DFT results

HSE06 run on Ag2Ga2SSe3(100) slab (space group C2, no. 5), slab thickness = 16.3 Å finished: mean nearest-neighbour distance = 2.386 Å, film thickness measured between the outermost atomic centers = 16.82 Å, smallest interatomic separation = 2.256 Å
PBEsol run on RbO8(100) slab (space group C2/m, no. 12), slab thickness = 7.0 Å finished: mean nearest-neighbour distance = 1.421 Å, film thickness measured between the outermost atomic centers = 5.002 Å, smallest interatomic separation = 1.224 Å
r2SCAN run on RhZnSn(110) slab (space group F-43m, no. 216), slab thickness = 10.7 Å finished: mean nearest-neighbour distance = 2.570 Å, film thickness measured between the outermost atomic centers = 8.673 Å, smallest interatomic separation = 2.522 Å
PBEsol run on NiAu (space group P4/nmm), (001) surface, 20.8 Å film finished: mean nearest-neighbour distance = 2.508 Å, film thickness measured between the outermost atomic centers = 18.54 Å, smallest interatomic separation = 2.376 Å
HSE06 run on Cs2MgBr4(100) slab (space group I4/mmm, no. 139), slab thickness = 5.4 Å finished: mean nearest-neighbour distance = 2.883 Å, film thickness measured between the outermost atomic centers = 4.185 Å, smallest interatomic separation = 2.567 Å
r2SCAN run on Zr3TaC2N2(11-20) slab (space group R-3m, no. 166), slab thickness = 4.8 Å finished: mean nearest-neighbour distance = 2.197 Å, film thickness measured between the outermost atomic centers = 3.245 Å, smallest interatomic separation = 2.120 Å
r2SCAN run on TaW2Mo8(110) slab (space group C2/m, no. 12), slab thickness = 12.4 Å finished: mean nearest-neighbour distance = 2.625 Å, film thickness measured between the outermost atomic centers = 11.61 Å, smallest interatomic separation = 2.483 Å
r2SCAN run on platinum(111) slab, slab thickness = 9.0 Å finished: mean nearest-neighbour distance = 2.778 Å, film thickness measured between the outermost atomic centers = 6.831 Å, smallest interatomic separation = 2.770 Å
PBEsol run on sodium titanium disulfide, film, in (11-20) orientation,, thickness of about 10 Å, with substitution of the outermost Na by Ag finished: mean nearest-neighbour distance = 2.433 Å, thickness excluding van der Waals radii = 8.918 Å, first-neighbor distance from a substitutional site to the film's host atoms = 2.495 Å
r2SCAN run on TaNi7As2 (space group I4/mmm), (100) surface, 3.7 Å film finished: mean nearest-neighbour distance = 2.314 Å, film thickness measured between the outermost atomic centers = 1.935 Å, smallest interatomic separation = 2.238 Å
HSE06 run on SrCu2Se2(11-20) slab (space group P-3m1, no. 164), slab thickness = 10.3 Å finished: mean nearest-neighbour distance = 2.557 Å, film thickness measured between the outermost atomic centers = 8.550 Å, smallest interatomic separation = 2.376 Å
PBEsol run on lithium thiogallate (space group I-42d, no. 122) (remark: doubtful) finished: mean nearest-neighbour distance = 2.329 Å, c lattice constant = 10.29 Å, average distance d_avg from Ga to the 4 nearest atoms = 2.299 Å
HSE06 run on CaInClBr2(110) slab (space group Cmcm, no. 63), slab thickness = 12.2 Å finished: mean nearest-neighbour distance = 2.833 Å, film thickness measured between the outermost atomic centers = 11.09 Å, smallest interatomic separation = 2.717 Å
r2SCAN run on CsVSSe2(010) slab (space group P-1, no. 2), slab thickness = 6.6 Å finished: mean nearest-neighbour distance = 2.520 Å, film thickness measured between the outermost atomic centers = 5.502 Å, smallest interatomic separation = 2.220 Å
r2SCAN run on Co2PtSi2(100) slab (space group P4/mbm, no. 127), slab thickness = 13.2 Å (remark: doubtful: a missing or small moment may come from starting with too little spin, or none) finished: mean nearest-neighbour distance = 2.342 Å, film thickness measured between the outermost atomic centers = 11.78 Å, smallest interatomic separation = 2.259 Å
r2SCAN run on Au2AgIn (space group I-4m2), (100) surface, 4.1 Å film finished: mean nearest-neighbour distance = 2.817 Å, film thickness measured between the outermost atomic centers = 2.716 Å, smallest interatomic separation = 2.757 Å